DFT results

V₂WNbS₈ in Imm2, #44 by GGA-PBEsol -> ρ_calc 4.896 g/cm³, average nearest-neighbor distance ⟨d_NN⟩ 2.304 Å, length of lattice vector a 8.148 Å, lattice parameter b 8.157 Å, unit cell dimension c 6.482 Å, mean distance d_avg of the 3 nearest atoms from the S site 2.360 Å
Nb3CO2 in P-3m1 by GGA-PBEsol -> ρ_calc 8.083 g/cm³, average nearest-neighbor distance ⟨d_NN⟩ 2.195 Å, length of lattice vector a 3.047 Å, unit cell dimension c 8.248 Å, mean distance d_avg of the 6 nearest atoms from the O site 2.299 Å
Li2Ag3In3 in Cm by GGA-PBE -> ρ_calc 7.336 g/cm³, average nearest-neighbor distance ⟨d_NN⟩ 2.884 Å, angle between the a and c axes of the conventional cell 118.8 °, minimum first-shell distance around In 2.832 Å
MnCoPd3Fe3 in P-4m2 by GGA-PBEsol -> ρ_calc 9.611 g/cm³, average nearest-neighbor distance ⟨d_NN⟩ 2.570 Å, length of lattice vector a 3.700 Å, unit cell dimension c 7.579 Å, mean distance d_avg of the 12 nearest atoms from the Fe site 2.620 Å
Pb2TiNbO6 in P4/mmm by GGA-PBE -> ρ_calc 8.261 g/cm³, average nearest-neighbor distance ⟨d_NN⟩ 2.156 Å, length of lattice vector a 4.031 Å, unit cell dimension c 8.057 Å, mean distance d_avg of the 12 nearest atoms from the Pb site 2.852 Å
ZnPdNi₃Co₃ in P4mm, #99 by GGA-PBEsol -> ρ_calc 9.667 g/cm³, average nearest-neighbor distance ⟨d_NN⟩ 2.466 Å, length of lattice vector a 2.535 Å, unit cell dimension c 14.02 Å, mean distance d_avg of the 12 nearest atoms from the Ni site 2.488 Å
HfN in P6₃mc, #186 by GGA-PBEsol -> ρ_calc 11.12 g/cm³, average nearest-neighbor distance ⟨d_NN⟩ 2.099 Å, length of lattice vector a 3.456 Å, unit cell dimension c 5.555 Å, minimum distance from Hf to any other atom 2.099 Å; vs experiment: HfN (cubic, Fm-3m): density 13.94 g/cm³ (theoretical density)
CdIn2S4 in Ama2 by r²SCAN -> ρ_calc 4.251 g/cm³, average nearest-neighbor distance ⟨d_NN⟩ 2.467 Å, length of lattice vector a 8.074 Å, lattice parameter b 8.084 Å, unit cell dimension c 11.26 Å; vs experiment: CdIn2S4 (cadmoindite, Fd-3m): density 4.85 g/cm³ (given as specific gravity)